Relaxed structures from a DFT study of these cases:
- a Si vacancy with 3 N in place of 3 C beside it near the interface of nitrided SiO2 on the polar faces of 4H-SiC
- a Si vacancy near the interface of nitrided SiO2 on the polar faces of 4H-SiC

They can include metastable forms and reference structures, such as a clean host or a free molecule. Learned potentials proposed many of the starting structures, and made any amorphous part.

A periodic cell (C80H3N16O62Si121, net moment 1 μB), relaxed in r2SCAN:
282
Lattice="11.0972 0 0 -0.4268 11.089 0 -0.4669 -0.38 26.8402" pbc="T T T"
C 7.984 0.707 0.555
C 2.022 2.064 0.733
C 3.279 7.295 0.712
C 0.202 7.953 0.706
C 10.125 2.945 0.815
C 6.335 6.522 0.772
N 4.998 1.384 0.943
C 1.208 5.062 0.886
N 8.37 8.792 0.908
N 5.398 9.574 0.887
N 10.538 10.976 0.92
N 7.089 3.615 0.989
N 4.186 4.289 0.995
N 9.244 5.829 1.025
N 2.441 10.256 0.963
Si 9.724 1.142 1.328
Si 5.02 7.859 1.297
Si 10.041 9.294 1.319
Si 7.098 10.014 1.271
Si 1.57 0.331 1.383
Si 6.676 1.908 1.365
Si 3.75 2.593 1.385
Si 0.758 3.336 1.448
Si 8.771 4.141 1.449
Si 2.937 5.521 1.446
Si 8.043 7.081 1.422
Si 1.985 8.557 1.353
Si 4.13 10.765 1.382
Si 5.835 4.783 1.454
Si -0.165 6.254 1.486
C 9.678 1.141 3.236
C 4.985 7.778 3.214
C 10.12 9.247 3.236
C 7.121 10.036 3.201
C 1.569 0.387 3.275
C 6.702 1.863 3.259
C 3.702 2.596 3.283
C 0.738 3.338 3.318
C 8.825 4.093 3.318
C 5.848 4.834 3.321
C 2.873 5.57 3.314
C -0.126 6.293 3.338
C 7.974 7.062 3.297
C 1.982 8.506 3.253
C 4.13 10.742 3.271
Si 6.266 0.146 3.893
Si 3.273 0.876 3.921
Si 0.295 1.609 3.917
Si 8.399 2.359 3.908
Si 5.415 3.095 3.916
Si 2.444 3.836 3.936
Si 10.54 4.567 3.945
Si 7.551 5.332 3.94
Si 4.573 6.069 3.923
Si 1.583 6.794 3.93
Si 9.684 7.544 3.925
Si 6.691 8.303 3.872
Si 3.702 9.013 3.88
Si 0.716 9.752 3.904
Si 8.829 10.496 3.865
C 6.262 0.143 5.794
C 3.272 0.88 5.824
C 0.295 1.613 5.819
C 8.401 2.357 5.802
C 5.414 3.1 5.805
C 2.436 3.843 5.821
C 10.542 4.575 5.827
C 7.551 5.326 5.822
C 4.567 6.069 5.812
C 1.58 6.801 5.821
C 9.684 7.542 5.813
C 6.687 8.286 5.778
C 3.703 9.011 5.786
C 0.721 9.756 5.811
C 8.826 10.491 5.772
Si 9.679 1.121 6.42
Si 6.69 1.867 6.422
Si 3.709 2.608 6.44
Si 0.728 3.345 6.44
Si 8.828 4.086 6.43
Si 5.841 4.829 6.433
Si 2.863 5.57 6.442
Si -0.131 6.309 6.436
Si 7.971 7.055 6.427
Si 4.986 7.791 6.427
Si 2.003 8.526 6.439
Si 10.106 9.269 6.424
Si 7.116 10.002 6.41
Si 4.128 10.734 6.43
Si 1.573 0.385 6.475
C 9.675 1.121 8.305
C 6.68 1.872 8.306
C 3.707 2.612 8.321
C 0.729 3.35 8.322
C 8.828 4.088 8.31
C 5.839 4.828 8.318
C 2.861 5.568 8.327
C -0.132 6.315 8.32
C 7.972 7.05 8.317
C 4.984 7.785 8.316
C 2.001 8.53 8.331
C 10.106 9.272 8.31
C 7.113 9.995 8.3
C 4.122 10.733 8.325
C 1.573 0.39 8.417
Si 7.951 0.633 8.919
Si 4.968 1.372 8.943
Si 10.113 2.85 8.911
Si 7.119 3.596 8.937
Si 9.259 5.815 8.941
Si 6.263 6.554 8.948
Si 0.289 8.047 8.942
Si 8.399 8.776 8.946
Si 10.939 -0.107 8.98
Si 2.014 2.139 8.987
Si 4.138 4.336 8.97
Si 1.154 5.089 8.951
Si 3.28 7.291 8.969
Si 5.407 9.502 8.954
Si 2.437 10.23 9.02
N 2.073 2.366 10.725
N 10.287 10.928 10.729
C 7.91 0.637 10.799
C 4.909 1.361 10.832
C 10.155 2.814 10.787
C 7.13 3.592 10.828
C 1.152 5.121 10.845
C 9.271 5.808 10.838
C 6.268 6.552 10.841
C 0.291 8.103 10.835
C 8.4 8.769 10.84
N 2.581 10.077 10.78
C 4.158 4.34 10.873
C 3.275 7.28 10.864
C 5.403 9.495 10.851
Si 9.637 1.086 11.337
Si 6.643 1.87 11.429
Si 0.79 3.363 11.374
Si 8.865 4.055 11.428
Si 7.976 7.048 11.441
Si 7.095 9.992 11.447
Si 3.654 2.624 11.471
Si 5.864 4.833 11.478
Si 2.869 5.567 11.506
Si -0.123 6.351 11.462
Si 4.98 7.765 11.491
Si 2.006 8.545 11.47
Si 10.099 9.326 11.45
Si 4.085 10.712 11.456
C 9.635 1.046 13.211
C 0.597 3.164 13.163
C 6.685 1.877 13.295
C 8.852 4.053 13.347
C 7.986 7.055 13.307
C 7.077 9.992 13.334
C 3.689 2.608 13.359
C 5.896 4.842 13.385
C 2.888 5.586 13.397
C -0.13 6.318 13.372
C 4.977 7.756 13.411
C 1.964 8.504 13.358
C 10.111 9.317 13.367
C 4.092 10.726 13.353
Si 0.294 1.423 13.485
Si 10.597 4.542 13.788
Si 6.234 0.157 13.938
C 1.582 0.364 13.871
Si 8.415 2.328 13.88
Si 7.625 5.335 13.931
Si 9.662 7.599 13.943
Si 3.671 8.996 13.937
Si 8.763 10.484 13.923
Si 5.444 3.127 13.983
Si 6.687 8.268 13.976
Si 3.296 0.907 14.073
Si 4.596 6.026 14.058
Si 1.579 6.736 14.062
Si 0.717 9.723 14.132
Si 2.695 3.948 14.272
C 0.906 3.685 14.645
H 0.645 2.965 15.425
O 8.48 2.144 15.512
O 7.943 5.425 15.541
H 6.711 8.264 15.457
O 3.48 8.916 15.562
O 8.578 10.697 15.56
N 6.343 0.415 15.681
O 3.719 1.02 15.675
N 5.471 3.13 15.747
O 4.669 5.774 15.708
N 9.509 7.736 15.663
N 1.643 6.736 15.852
N 0.735 9.325 15.863
Si 7.97 0.73 16.172
Si 5.139 1.501 16.31
Si 2.142 8.373 16.307
Si 9.003 6.273 16.424
Si 5.041 4.521 16.715
O 10.372 5.377 16.665
Si -0.62 8.708 16.728
Si 0.621 6.188 17.172
O 6.142 5.157 17.741
O 0.009 7.594 17.742
O 7.969 0.87 17.751
O 3.935 3.936 17.801
O 8.268 6.719 17.763
O 2.612 8.324 17.831
O 5.01 1.563 17.93
O 9.759 9.628 17.853
Si 6.903 6.339 18.53
O 1.164 5.6 18.611
Si 4.029 2.601 18.737
O 6.005 7.684 18.668
O 0.315 0.608 18.791
O 2.565 1.94 18.907
Si 10.028 10.449 19.216
Si 7.647 0.392 19.257
O 6.057 10.343 19.297
O 2.097 10.373 19.335
Si 2.497 8.807 19.352
Si 1.762 0.702 19.524
Si 5.57 8.837 19.721
O 9.03 -0.222 19.786
O 7.443 5.825 19.957
Si 0.694 6.345 20.023
O 3.981 8.756 19.98
O 7.414 1.736 20.121
O 10.152 6.202 20.127
O 1.454 7.801 20.095
O 4.599 2.835 20.225
O -0.364 9.799 20.564
Si 8.813 5.515 20.763
O 8.929 3.886 20.858
O 1.461 0.845 21.127
O 6.263 8.455 21.124
Si 7.913 2.708 21.332
O 1.195 5.633 21.401
Si 5.118 2.628 21.739
Si 0.23 10.683 21.815
O 6.543 3.39 21.89
O 5.431 1.082 22.144
O 8.582 6.117 22.237
O 7.63 10.416 22.161
O 8.634 1.839 22.497
Si 6.625 9.206 22.491
O 10.549 0.09 22.75
O 3.989 3.127 22.768
O 1.268 9.919 22.8
Si 8.989 0.338 22.998
Si 1.294 5.776 23.004
O 5.322 9.814 23.224
O 7.335 8.155 23.448
Si 5.288 0.239 23.521
Si 7.731 6.603 23.5
O 2.348 6.917 23.452
O 1.83 4.37 23.567
O 6.396 5.701 23.681
O -0.095 6.129 23.746
O 3.73 0.223 23.875
Si 3.187 3.664 24.054
Si 2.04 10.363 24.162
O 8.645 0.022 24.569
O 4.586 7.321 24.707
O 6.154 0.861 24.765
O 4.198 4.684 24.799
Si 5.296 5.866 24.843
O 8.636 6.539 24.82
Si 2.987 7.524 24.799
O 2.567 9.06 24.935
O 1.512 0.137 25.132
O 2.653 2.535 25.085
Si 10.126 6.056 25.106
O -0.052 2.164 25.225
O 8.271 2.371 25.359
Si 7.611 0.865 25.511
O 9.981 4.474 25.477
Si 1.425 1.656 25.695
Si 9.734 2.916 25.835
O 2.52 6.709 26.134
O -0.294 7.15 26.136
O 6.129 5.871 26.223
H 0.785 4.685 26.636

A periodic cell (C80H3N16O62Si121, charge -3), relaxed in r2SCAN:
282
Lattice="11.0972 0 0 -0.4268 11.089 0 -0.4669 -0.38 26.8402" pbc="T T T"
C 7.983 0.695 0.545
C 2.009 2.058 0.729
C 3.279 7.29 0.711
C 0.197 7.946 0.705
C 10.114 2.947 0.809
C 6.332 6.519 0.772
N 4.99 1.389 0.918
C 1.208 5.052 0.874
N 8.359 8.796 0.903
N 5.389 9.561 0.862
N 2.44 10.25 0.95
N 10.535 10.968 0.91
N 7.075 3.605 0.974
N 4.178 4.288 0.984
N 9.242 5.824 1.007
Si 9.714 1.148 1.319
Si 5.015 7.857 1.291
Si 10.035 9.288 1.317
Si 7.077 10.028 1.272
Si 1.563 0.321 1.387
Si 6.678 1.883 1.371
Si 3.745 2.587 1.375
Si 0.745 3.332 1.44
Si 5.834 4.781 1.448
Si 2.931 5.523 1.443
Si 8.043 7.082 1.419
Si 1.985 8.55 1.351
Si 4.145 10.766 1.387
Si 8.764 4.125 1.452
Si -0.166 6.242 1.486
C 9.675 1.133 3.229
C 4.985 7.779 3.21
C 1.984 8.502 3.248
C 10.121 9.238 3.224
C 7.122 10.035 3.198
C 1.57 0.382 3.266
C 6.7 1.862 3.258
C 3.703 2.591 3.27
C 0.737 3.332 3.309
C 8.823 4.088 3.314
C 5.847 4.834 3.309
C 2.87 5.568 3.308
C -0.132 6.292 3.334
C 7.966 7.057 3.287
C 4.134 10.738 3.269
Si 6.27 0.145 3.868
Si 3.278 0.867 3.903
Si 0.296 1.595 3.902
Si 8.399 2.356 3.883
Si 5.424 3.094 3.904
Si 2.451 3.832 3.921
Si 10.537 4.567 3.922
Si 7.553 5.329 3.922
Si 4.578 6.064 3.908
Si 1.581 6.792 3.905
Si 9.678 7.543 3.91
Si 6.703 8.302 3.867
Si 3.702 9.015 3.869
Si 0.718 9.749 3.89
Si 8.837 10.483 3.858
C 6.284 0.138 5.789
C 3.293 0.874 5.812
C 0.314 1.608 5.806
C 8.423 2.35 5.791
C 5.44 3.096 5.795
C 2.456 3.839 5.806
C 10.558 4.572 5.809
C 7.565 5.327 5.809
C 4.588 6.068 5.801
C 1.596 6.796 5.807
C 9.696 7.542 5.802
C 6.703 8.286 5.779
C 3.721 9.005 5.784
C 0.737 9.746 5.801
C 8.845 10.485 5.767
Si 9.698 1.111 6.403
Si 6.714 1.86 6.414
Si 3.735 2.604 6.414
Si 0.744 3.34 6.412
Si 8.84 4.085 6.405
Si 5.858 4.827 6.422
Si 2.883 5.567 6.419
Si -0.121 6.309 6.41
Si 7.985 7.054 6.419
Si 5.003 7.788 6.422
Si 2.017 8.519 6.43
Si 10.121 9.265 6.42
Si 7.136 10 6.41
Si 4.148 10.73 6.42
Si 1.589 0.375 6.453
C 9.688 1.107 8.287
C 6.701 1.864 8.312
C 3.737 2.607 8.29
C 0.736 3.349 8.295
C 8.83 4.091 8.285
C 5.849 4.825 8.316
C 2.881 5.566 8.305
C -0.131 6.32 8.293
C 7.982 7.048 8.317
C 4.995 7.782 8.323
C 2.011 8.52 8.332
C 10.12 9.269 8.316
C 7.128 9.996 8.312
C 4.138 10.726 8.323
C 1.586 0.376 8.392
Si 7.978 0.632 8.942
Si 4.987 1.365 8.936
Si 2.043 2.124 8.916
Si 10.1 2.84 8.862
Si 7.131 3.594 8.934
Si 1.164 5.108 8.899
Si 9.27 5.811 8.93
Si 6.275 6.549 8.948
Si 0.296 8.039 8.945
Si 8.413 8.774 8.948
Si -0.145 -0.106 8.982
Si 4.147 4.329 8.957
Si 3.291 7.283 8.969
Si 5.423 9.499 8.961
Si 2.45 10.222 9.011
N 2.102 2.349 10.63
C 10.123 2.809 10.71
N 10.31 10.931 10.737
C 7.959 0.644 10.838
C 4.922 1.353 10.833
C 7.138 3.59 10.83
C 1.155 5.14 10.763
C 9.28 5.804 10.833
C 6.277 6.545 10.846
C 8.414 8.768 10.847
N 2.597 10.063 10.773
C 4.157 4.328 10.871
C 3.28 7.266 10.877
C 0.295 8.088 10.85
C 5.421 9.49 10.865
Si 0.766 3.345 11.143
Si 9.717 1.113 11.41
Si 6.662 1.866 11.438
Si 8.883 4.05 11.429
Si 7.99 7.045 11.44
Si 3.644 2.602 11.453
Si 5.868 4.823 11.477
Si 2.848 5.546 11.493
Si -0.113 6.319 11.481
Si 4.987 7.755 11.497
Si 2.011 8.54 11.476
Si 10.116 9.334 11.458
Si 7.12 10 11.459
Si 4.095 10.701 11.459
C 0.764 3.296 12.863
C 9.742 1.157 13.298
C 6.675 1.882 13.309
C 8.911 4.046 13.345
C 8.002 7.054 13.31
C 3.663 2.6 13.376
C 5.905 4.83 13.393
C 2.829 5.509 13.431
C -0.125 6.264 13.426
C 4.972 7.725 13.426
C 1.967 8.517 13.371
C 10.125 9.33 13.376
C 7.114 10.01 13.352
C 4.104 10.712 13.36
Si 6.243 0.156 13.936
C 1.563 0.434 13.878
Si 0.401 1.801 13.912
Si 8.424 2.345 13.889
Si 2.208 3.741 13.902
Si -0.355 4.376 13.87
Si 7.666 5.321 13.914
Si 9.687 7.594 13.941
Si 3.676 8.986 13.939
Si 8.823 10.556 13.933
Si 5.408 3.122 13.972
Si 4.554 5.967 14.049
Si 6.703 8.264 13.973
Si 3.271 0.877 14.075
Si 1.566 6.74 14.064
Si 0.726 9.808 14.113
C 0.714 3.368 15.183
O 8.425 2.183 15.539
O 7.941 5.431 15.541
H 6.72 8.254 15.457
O 3.489 8.903 15.571
O 8.599 10.729 15.583
N 6.347 0.405 15.692
O 3.727 0.989 15.685
N 5.42 3.119 15.748
O 4.562 5.69 15.703
N 9.512 7.753 15.669
N 1.629 6.749 15.868
N 0.736 9.348 15.869
Si 7.968 0.748 16.169
Si 5.133 1.482 16.303
H 0.687 3.38 16.273
Si 2.132 8.389 16.299
Si 8.983 6.301 16.418
Si 5.022 4.496 16.716
O 10.334 5.413 16.732
Si -0.614 8.726 16.72
Si 0.605 6.214 17.175
O 6.117 5.167 17.73
O 8.222 6.765 17.745
O 7.963 0.874 17.758
O 3.924 3.926 17.822
O 0.012 7.627 17.762
O 2.612 8.342 17.832
O 5.008 1.551 17.935
O 9.749 9.636 17.856
Si 6.876 6.35 18.514
O 1.154 5.617 18.619
Si 4.026 2.584 18.736
O 5.959 7.68 18.68
O 0.291 0.625 18.801
O 2.553 1.941 18.915
Si 10.012 10.454 19.213
Si 7.636 0.394 19.252
Si 2.478 8.817 19.348
O 6.044 10.343 19.304
O 2.074 10.383 19.343
Si 1.739 0.711 19.527
Si 5.547 8.843 19.73
O 9.014 -0.224 19.793
O 7.426 5.824 19.935
Si 0.674 6.36 20.02
O 3.958 8.778 19.997
O 7.401 1.738 20.119
O 10.129 6.215 20.121
O 1.442 7.814 20.104
O 4.594 2.816 20.227
O -0.375 9.807 20.562
O 8.909 3.891 20.849
Si 8.791 5.522 20.752
O 1.438 0.859 21.129
O 6.247 8.456 21.126
Si 7.9 2.707 21.33
O 1.166 5.643 21.395
Si 5.108 2.617 21.744
Si 0.217 10.689 21.817
O 6.531 3.39 21.886
O 5.437 1.077 22.145
O 8.552 6.123 22.221
O 7.618 10.414 22.157
O 8.63 1.835 22.482
Si 6.615 9.205 22.497
O 10.531 0.085 22.746
O 3.971 3.114 22.759
O 1.266 9.928 22.787
Si 8.971 0.336 23.007
Si 1.266 5.782 23.004
O 5.311 9.813 23.221
O 2.308 6.932 23.442
O 7.327 8.149 23.442
Si 5.29 0.242 23.533
O 1.822 4.373 23.537
Si 7.715 6.593 23.503
O 6.381 5.694 23.667
O -0.128 6.117 23.734
O 3.726 0.234 23.855
Si 3.166 3.658 24.049
Si 2.038 10.374 24.158
O 8.627 0.006 24.563
O 4.566 7.31 24.635
O 6.162 0.86 24.759
O 4.185 4.678 24.773
Si 5.278 5.865 24.836
O 8.623 6.524 24.81
Si 2.974 7.525 24.791
O 2.579 9.069 24.904
O 1.501 0.142 25.11
O 2.623 2.529 25.061
Si 10.113 6.041 25.12
O -0.069 2.145 25.201
O 8.273 2.359 25.335
O 9.973 4.454 25.444
Si 7.616 0.856 25.542
Si 1.403 1.653 25.71
Si 9.73 2.902 25.847
O 2.518 6.713 26.116
O -0.302 7.145 26.119
O 6.104 5.89 26.205
H 0.789 4.678 26.624

A periodic cell (C80H3N16O62Si121, charge -1), relaxed in r2SCAN:
282
Lattice="11.0972 0 0 -0.4268 11.089 0 -0.4669 -0.38 26.8402" pbc="T T T"
C 7.986 0.704 0.547
C 2.024 2.061 0.723
C 3.282 7.292 0.702
C 0.204 7.951 0.694
C 10.127 2.943 0.804
C 6.336 6.52 0.762
N 5.002 1.38 0.93
C 1.211 5.06 0.872
N 8.372 8.79 0.895
N 5.401 9.57 0.874
N 2.446 10.253 0.95
N 10.542 10.974 0.906
N 7.091 3.611 0.975
N 4.189 4.286 0.98
N 9.246 5.827 1.011
Si 9.727 1.138 1.32
Si 5.023 7.857 1.292
Si 1.989 8.555 1.344
Si 10.044 9.292 1.309
Si 7.101 10.011 1.265
Si 1.574 0.327 1.375
Si 6.678 1.905 1.358
Si 3.754 2.59 1.375
Si 0.76 3.334 1.438
Si 8.773 4.139 1.44
Si 5.838 4.78 1.444
Si 2.94 5.518 1.436
Si 8.045 7.079 1.413
Si 4.135 10.762 1.375
Si -0.162 6.253 1.475
C 9.682 1.137 3.223
C 6.707 1.859 3.247
C 4.989 7.777 3.204
C 1.987 8.503 3.24
C 10.124 9.244 3.221
C 7.125 10.033 3.191
C 1.574 0.382 3.261
C 3.708 2.592 3.269
C 0.742 3.335 3.302
C 8.827 4.091 3.304
C 5.852 4.832 3.306
C 2.878 5.568 3.3
C -0.123 6.292 3.323
C 7.977 7.061 3.284
C 4.136 10.738 3.26
Si 6.272 0.143 3.89
Si 3.279 0.871 3.912
Si 0.299 1.605 3.905
Si 8.403 2.356 3.9
Si 5.423 3.093 3.907
Si 2.45 3.833 3.923
Si 10.543 4.565 3.931
Si 7.553 5.332 3.93
Si 4.579 6.066 3.915
Si 1.587 6.791 3.92
Si 9.687 7.543 3.916
Si 6.695 8.301 3.869
Si 3.706 9.009 3.877
Si 0.719 9.747 3.895
Si 8.833 10.491 3.858
C 6.269 0.14 5.787
C 3.28 0.874 5.808
C 0.3 1.607 5.799
C 8.408 2.353 5.789
C 5.429 3.097 5.789
C 2.445 3.839 5.8
C 10.544 4.574 5.805
C 7.554 5.328 5.806
C 4.577 6.067 5.797
C 1.585 6.797 5.805
C 9.685 7.543 5.797
C 6.691 8.286 5.773
C 3.708 9.007 5.779
C 0.725 9.748 5.796
C 8.831 10.484 5.758
Si 9.684 1.112 6.407
Si 6.7 1.862 6.425
Si 3.725 2.605 6.419
Si 0.733 3.342 6.417
Si 8.829 4.088 6.415
Si 5.848 4.827 6.43
Si 2.873 5.567 6.427
Si -0.131 6.31 6.42
Si 7.975 7.054 6.426
Si 4.991 7.788 6.429
Si 2.006 8.519 6.438
Si 10.112 9.265 6.425
Si 7.123 10.001 6.417
Si 4.135 10.73 6.429
Si 1.578 0.375 6.46
C 9.682 1.107 8.277
C 6.695 1.865 8.308
C 3.731 2.608 8.283
C 0.73 3.348 8.285
C 8.824 4.092 8.282
C 5.844 4.825 8.311
C 2.876 5.566 8.299
C -0.137 6.32 8.289
C 7.977 7.049 8.312
C 4.989 7.782 8.315
C 2.005 8.52 8.327
C 10.114 9.27 8.308
C 7.123 9.996 8.304
C 4.132 10.727 8.319
C 1.581 0.376 8.385
Si 7.974 0.632 8.945
Si 4.98 1.366 8.941
Si 2.038 2.126 8.918
Si 10.095 2.839 8.864
Si 7.125 3.594 8.941
Si 1.159 5.108 8.902
Si 9.265 5.811 8.937
Si -0.152 -0.106 8.986
Si 4.141 4.329 8.963
Si 6.269 6.55 8.952
Si 3.285 7.282 8.973
Si 0.291 8.04 8.951
Si 8.408 8.775 8.954
Si 5.418 9.498 8.964
Si 2.445 10.222 9.016
N 2.1 2.35 10.623
C 10.12 2.808 10.703
N 10.306 10.931 10.729
C 7.957 0.644 10.832
C 4.919 1.353 10.829
C 7.136 3.59 10.827
C 1.152 5.14 10.757
C 9.277 5.803 10.831
C 6.274 6.545 10.841
C 0.292 8.088 10.846
C 8.412 8.768 10.842
N 2.595 10.062 10.767
C 4.155 4.327 10.866
C 3.278 7.266 10.872
C 5.419 9.49 10.859
Si 0.763 3.344 11.146
Si 9.716 1.113 11.414
Si 6.659 1.866 11.442
Si 8.881 4.05 11.434
Si 7.987 7.046 11.444
Si 3.641 2.602 11.459
Si 5.864 4.823 11.482
Si 2.846 5.545 11.497
Si -0.117 6.318 11.486
Si 4.985 7.754 11.501
Si 2.007 8.54 11.48
Si 10.115 9.334 11.464
Si 7.117 9.999 11.463
Si 4.092 10.703 11.463
C 0.758 3.298 12.861
C 9.737 1.158 13.294
C 6.671 1.882 13.305
C 8.907 4.046 13.341
C 7.998 7.054 13.306
C 7.11 10.011 13.348
C 3.659 2.601 13.373
C 5.902 4.83 13.389
C 2.825 5.51 13.426
C -0.129 6.264 13.422
C 4.968 7.726 13.42
C 1.964 8.517 13.365
C 10.121 9.33 13.372
C 4.101 10.713 13.355
Si 6.24 0.156 13.941
C 1.56 0.433 13.867
Si 0.399 1.8 13.912
Si 8.419 2.345 13.893
Si 2.203 3.741 13.901
Si -0.358 4.376 13.873
Si 7.662 5.321 13.918
Si 9.683 7.595 13.945
Si 3.672 8.987 13.939
Si 8.82 10.556 13.934
Si 5.404 3.122 13.976
Si 6.699 8.264 13.974
Si 3.266 0.877 14.076
Si 4.55 5.967 14.05
Si 1.564 6.741 14.068
Si 0.723 9.808 14.116
C 0.71 3.365 15.181
O 8.423 2.181 15.537
O 7.94 5.432 15.538
H 6.714 8.254 15.456
O 3.485 8.906 15.566
O 8.596 10.729 15.579
N 6.345 0.405 15.69
O 3.726 0.989 15.68
N 5.416 3.119 15.745
O 4.56 5.688 15.697
N 9.505 7.755 15.667
N 1.63 6.75 15.861
N 0.733 9.346 15.863
Si 7.967 0.748 16.174
Si 5.13 1.482 16.305
H 0.685 3.375 16.27
Si 2.131 8.39 16.301
Si 8.983 6.3 16.42
Si 5.021 4.497 16.72
O 10.338 5.412 16.716
Si -0.617 8.727 16.721
Si 0.606 6.211 17.171
O 6.119 5.168 17.726
O 8.227 6.758 17.75
O 7.961 0.872 17.76
O 3.922 3.926 17.819
O 0.013 7.624 17.755
O 2.613 8.337 17.83
O 5.006 1.552 17.935
O 9.749 9.638 17.855
Si 6.878 6.347 18.517
O 1.158 5.613 18.611
Si 4.024 2.586 18.736
O 5.965 7.678 18.683
O 0.29 0.625 18.813
O 2.554 1.94 18.923
Si 10.011 10.453 19.215
Si 7.636 0.39 19.255
Si 2.481 8.814 19.347
O 6.044 10.342 19.31
O 2.072 10.377 19.34
Si 1.743 0.707 19.529
Si 5.546 8.841 19.728
O 9.013 -0.227 19.798
O 7.431 5.819 19.939
Si 0.683 6.355 20.012
O 3.959 8.775 19.998
O 7.403 1.732 20.128
O 10.14 6.209 20.124
O 1.445 7.809 20.104
O 4.599 2.822 20.226
O -0.379 9.799 20.567
Si 8.8 5.517 20.746
O 8.919 3.888 20.855
O 1.45 0.845 21.138
O 6.243 8.454 21.131
Si 7.909 2.706 21.329
O 1.183 5.634 21.39
Si 5.117 2.619 21.736
Si 0.22 10.679 21.813
O 6.54 3.384 21.897
O 5.429 1.075 22.148
O 8.568 6.119 22.222
O 7.617 10.416 22.166
O 8.636 1.838 22.494
Si 6.615 9.203 22.494
O 10.542 0.08 22.757
O 3.986 3.12 22.765
O 1.261 9.913 22.797
Si 8.982 0.336 22.996
Si 1.286 5.776 22.99
O 5.317 9.81 23.238
O 2.34 6.916 23.443
O 7.33 8.153 23.449
Si 5.283 0.237 23.526
Si 7.724 6.6 23.49
O 1.826 4.37 23.555
O 6.389 5.698 23.67
O -0.102 6.126 23.735
O 3.725 0.221 23.876
Si 3.181 3.662 24.044
Si 2.034 10.36 24.156
O 8.639 0.02 24.568
O 4.581 7.319 24.689
O 6.149 0.863 24.767
O 4.191 4.684 24.789
Si 5.29 5.865 24.833
O 8.63 6.529 24.808
Si 2.982 7.521 24.789
O 2.562 9.056 24.928
O 1.506 0.134 25.126
O 2.647 2.534 25.075
Si 10.123 6.052 25.097
O -0.055 2.16 25.215
O 8.269 2.371 25.351
Si 7.607 0.864 25.51
O 9.982 4.469 25.465
Si 1.422 1.653 25.689
Si 9.733 2.912 25.828
O 2.523 6.705 26.123
O -0.295 7.149 26.121
O 6.124 5.873 26.21
H 0.788 4.685 26.622
